{"formula": "MnCo₂Si", "sg": "P4/mmm, #123", "case": "substitutional antimony on the silicon site (SbSi), 1 in 8", "xc": "r2SCAN", "substitution energy [eV]": 1.8}
{"formula": "TiCoNiGa", "sg": "F4̄3m, #216", "case": "substitutional molybdenum on the titanium site (MoTi), 1 in 8", "xc": "r2SCAN", "substitution energy [eV]": 1.9}
{"formula": "CrCuAl₂", "sg": "P4/mmm, #123", "case": "substitutional vanadium on the chromium site, 1 in 8", "xc": "r2SCAN", "remark": "doubtful: it relaxed to a cell whose proportions differ from the given one's by over 8%", "substitution energy [eV]": -0.4}
{"formula": "Nb4InC2P", "sg": "P-6m2", "case": "S substituting for P, 1 in 4", "xc": "r2SCAN", "substitution energy [eV]": -0.2}
{"formula": "Hg₂Zn₂SeTe₃", "sg": "P4̄m2, #115", "case": "substitutional antimony on the zinc site (SbZn), 1 in 8", "xc": "SevenNet-l3i5 (machine-learned potential)", "substitution energy [eV]": 1.3}
{"formula": "triclinic Rb₂Sb₂SSe₃", "sg": "P1", "case": "K dopant on a Rb site (next to 1 S and 5 Se), substituted fraction x = 1/8", "xc": "PET-MAD-S 1.6 (machine-learned potential)", "substitution energy [eV]": 0.0}
{"formula": "Ba₂CuO₃", "sg": "Immm, #71", "case": "substitutional fluorine on the oxygen site (FO) (next to 2 Cu), 1 in 15", "xc": "HSE06", "remark": "doubtful: it includes the strain energy of another functional's geometry", "substitution energy [eV]": -2.5}
{"formula": "δ-Al3Ni2", "sg": "P-3m1", "case": "Ge substituting for Ni, 1 in 12", "xc": "WC", "remark": "doubtful: it includes the strain energy of another functional's geometry", "substitution energy [eV]": 1.9}
{"formula": "TiAl3-type Pd3In", "sg": "I4/mmm", "case": "Ir substituting for In, 1 in 8", "xc": "LDA", "remark": "doubtful: it includes the strain energy of another functional's geometry", "substitution energy [eV]": 2.7}
{"formula": "Sc3RhPt3", "sg": "R-3", "case": "Pd substituting for Rh (14-fold site), 1 in 4", "xc": "PBEsol", "substitution energy [eV]": -0.4}
{"formula": "ZrZnInAl", "sg": "Pmmm", "case": "Li substituting for Zn, 1 in 8", "xc": "MACE-MPA-0 (machine-learned potential)", "substitution energy [eV]": 0.0}
{"formula": "Cu₅In", "sg": "Cmmm, #65", "case": "substitutional nickel on the copper site (NiCu) (site 1 of 3), 1 in 30", "xc": "LDA", "substitution energy [eV]": -0.2}